Simulation summary

harmonic transition-state theory on RPBE//rev-vdW-DF2 predicts that the reaction SiH3OCH(CH2N(CH3)2)(CH3)* → SiH2OCH(CH2N(CH3)2)(CH3)* + H* on Ni/Si-terminated NiSi(111) (remark: the saddle has no imaginary mode on a rigid slab; it probably has a faster way to split; DFT didn't follow the whole path; the reactant is unbound in this method, so this means little) has a 200 °C forward rate constant, log10(k/s⁻¹) of 6.0, a 300 °C forward rate constant, log10(k/s⁻¹) of 7.2 and a 400 °C forward rate constant, log10(k/s⁻¹) of 8.0. harmonic transition-state theory on r2SCAN+rVV10//rev-vdW-DF2 predicts that the reaction SiFN(CH3)2* → N(CH3)2* + SiF* on Ni-terminated δ-Ni2Si(100) (axes b < a < c) (remark: the same calculation in rev-vdW-DF2 missed its lab check on barriers) has a 200 °C forward rate constant, log10(k/s⁻¹) of 0.2, a 300 °C forward rate constant, log10(k/s⁻¹) of 2.5, a 400 °C forward rate constant, log10(k/s⁻¹) of 4.1 and a lg(k_rev/s⁻¹) at 300 °C, site-normalised, unit coverages of 8.2.